Calculated properties

| crystal | system | functional | remark | mean bond distance from O to its 2 nearest-neighbor cations at the surface where the vacuum level is lower [angstrom] | avg. O Bader charge (bound to 2 cations, lower-E_vac face) [e] | mean bond distance from O to its 3 nearest-neighbor cations at the surface where the vacuum level is lower [angstrom] | avg. O Bader charge (bound to 3 cations, lower-E_vac face) [e] | mean bond distance from O to its 4 nearest-neighbor cations at the surface where the vacuum level is lower [angstrom] | avg. O Bader charge (bound to 4 cations, lower-E_vac face) [e] |
|---|---|---|---|---|---|---|---|---|---|
| a free-standing (010) film of 5 cation layers cut from polar orthorhombic (Pca21) HfO2 | polar axis c, bare | r2SCAN+rVV10 | not checked against measurements; it may have no barrier to the lower form; only metastable | 2.03 | -1.27 | 2.07 | -1.30 | 2.24 | -1.36 |